the gas-phase dissociative electron attachment e⁻ + Ta(SiH3)Cl4 → Ta(SiH3)Cl3⁻ + Cl | PBE0-D3(BJ)//ωB97X-D3(BJ) (remark: not checked against measurements) | thermodynamic threshold (T = 0 K) 1.85 eV
gas-phase dissociative ionization e⁻ + TiCpBr2 → TiCpBr + Br⁺ + 2 e⁻ | r2SCAN-D4//ωB97X-D3(BJ) (remark: not checked against measurements) | thermodynamic threshold (T = 0 K) 15.74 eV